Computed values

| crystal | symmetry | system | experimental value | theory | remark | highest phonon wavenumber at q = 0 (without LO–TO splitting) [cm^-1] |
|---|---|---|---|---|---|---|
| RhPtNiAl₃ | P4mm | - | - | DFT-PBEsol | without LO-TO splitting | 375 |
| BaAgAuF₆ | C2 | +2.25% shear strain between [001] and [010] | - | DFT (r2SCAN) | without LO-TO splitting | 600 |
| IrIn₂ | I4/mcm | - | - | SevenNet-0 (machine-learned potential) | without LO-TO splitting | 181 |
| NaCl-type cadmium selenide | - | +2% biaxial strain in the (001) plane, other dimensions held | unstrained CdSe (wurtzite, P63mc): zone-centre TO phonon 169.1 cm⁻¹ (A1, Raman) | hybrid DFT (HSE06) | without LO-TO splitting | 85 |